First-principles data

low quartz (SiO2), Sn-on-Si substitution neighboring a N-on-O substitution, charge state -1
functional: r2SCAN
remark: such values missed their lab check
initial-state Si 2p binding-energy shift from the perfect crystal (one atom 4.0 Å from the defect's centre): -1.06 eV

diamond cubic Si (space group Fd-3m), C on Si's site next to interstitial Cl, charge +1
functional: r2SCAN
remark: such values missed their lab check; one k-point can split like atoms by about 0.3 eV; the frozen core may make Si's shifts 10 to 20% too large
initial-state Si 2p binding-energy shift from the perfect crystal (one atom 4.3 Å from the defect's centre): 0.35 eV
initial-state Si 2p binding-energy shift from the perfect crystal (one atom 4.6 Å from the defect's centre): 0.39 eV
initial-state Si 2p binding-energy shift from the perfect crystal (one atom 4.7 Å from the defect's centre): 0.26 eV
initial-state Si 2p binding-energy shift from the perfect crystal (one atom 5.2 Å from the defect's centre): 0.36 eV

4H-SiC (space group P6_3mc, hexagonal), S-on-C substitution, 4H polytype, 0 charge state, C site with 4 Si neighbors at 1.88–1.90 Å
functional: r2SCAN
remark: such values missed their lab check; the frozen core may make Si's shifts 10 to 20% too large
initial-state Si 2p binding-energy shift from the perfect crystal (mean over 3 atoms 2.2 Å from the defect's centre): 0.62 eV
initial-state Si 2p binding-energy shift from the perfect crystal (one atom 2.5 Å from the defect's centre): -0.60 eV

beta-Si3N4 (space group P6_3/m, hexagonal), N vacancy neighboring a Mg-on-Si substitution, charge state -1, at the N site with 3 Si neighbors at 1.73 Å
functional: r2SCAN
remark: such values missed their lab check; the frozen core may make Si's shifts 10 to 20% too large
initial-state Si 2p binding-energy shift from the perfect crystal (mean over 2 atoms 2.2 Å from the defect's centre): 0.00 eV
initial-state Si 2p binding-energy shift from the perfect crystal (mean over 2 atoms 3.1 Å from the defect's centre): -1.05 eV
initial-state Si 2p binding-energy shift from the perfect crystal (one atom 3.4 Å from the defect's centre): -0.95 eV
initial-state Si 2p binding-energy shift from the perfect crystal (mean over 2 atoms 3.7 Å from the defect's centre): -1.01 eV

sinoite (Si2N2O), H at an interstitial site neighboring a P-on-Si substitution, charge state 0
functional: r2SCAN
remark: such values missed their lab check
initial-state Si 2p binding-energy shift from the perfect crystal (one atom 2.7 Å from the defect's centre): 0.14 eV
initial-state Si 2p binding-energy shift from the perfect crystal (one atom 2.9 Å from the defect's centre): 0.12 eV
initial-state Si 2p binding-energy shift from the perfect crystal (mean over 2 atoms 3.3 Å from the defect's centre): 0.01 eV
initial-state O 1s binding-energy shift from the perfect crystal (one atom 3.4 Å from the defect's centre): 0.06 eV
initial-state N 1s binding-energy shift from the perfect crystal (one atom 3.4 Å from the defect's centre, the lower in value of 2 sorts there): 0.09 eV
initial-state N 1s binding-energy shift from the perfect crystal (one atom 3.4 Å from the defect's centre, the higher in value of 2 sorts there): 0.23 eV

zinc blende SiGe, F at an interstitial site, -1 charge state in the ordered alloy
functional: r2SCAN
remark: such values missed their lab check; one k-point can split like atoms by about 0.3 eV; the frozen core may make Si's shifts 10 to 20% too large
initial-state Si 2p binding-energy shift from the perfect crystal (one atom 1.8 Å from the defect's centre): -0.03 eV
initial-state Si 2p binding-energy shift from the perfect crystal (mean over 3 atoms 2.5 Å from the defect's centre): -0.30 eV
initial-state Si 2p binding-energy shift from the perfect crystal (mean over 4 atoms 4.5 Å from the defect's centre): -0.26 eV

HfSiO4 (space group I41/amd), N on O's site, charge -1
functional: r2SCAN
remark: such values missed their lab check; the frozen core may make Si's shifts 10 to 20% too large
initial-state Si 2p binding-energy shift from the perfect crystal (one atom 1.6 Å from the defect's centre): -1.06 eV
initial-state Si 2p binding-energy shift from the perfect crystal (one atom 3.3 Å from the defect's centre): -0.32 eV